{"compound": "monoclinic K3LiHf2S6", "space_group": "C2/m", "method": "r2SCAN shifted to the HSE06 gap", "long-wavelength refractive index": 2.28, "electronic contribution to the dielectric constant": 5.22, "n at 589 nm": 2.43, "birefringence Δn at long wavelengths": 0.127, "589 nm birefringence": 0.180, "Abbe's number": 11}
{"compound": "orthorhombic LiCuThSe3", "space_group": "Cmcm", "method": "r2SCAN shifted to the HSE06 gap", "long-wavelength refractive index": 2.63, "electronic contribution to the dielectric constant": 6.91, "n at 589 nm": 2.89, "birefringence Δn at long wavelengths": 0.157, "589 nm birefringence": 0.173, "E_onset (direct absorption, α = 1/μm) [eV]": 2.50}
{"compound": "orthorhombic VPO4 (vanadium(III) phosphate)", "space_group": "Pnma", "method": "r2SCAN+U shifted to the HSE06 gap", "long-wavelength refractive index": 1.82, "electronic contribution to the dielectric constant": 3.33, "n at 589 nm": 1.86, "birefringence Δn at long wavelengths": 0.045, "589 nm birefringence": 0.051, "Abbe's number": 35}
{"compound": "SrCa2ZnO4", "space_group": "Cmcm", "method": "r2SCAN shifted to the HSE06 gap", "long-wavelength refractive index": 1.85, "electronic contribution to the dielectric constant": 3.43, "n at 589 nm": 1.89, "birefringence Δn at long wavelengths": 0.030, "589 nm birefringence": 0.032, "Abbe's number": 37}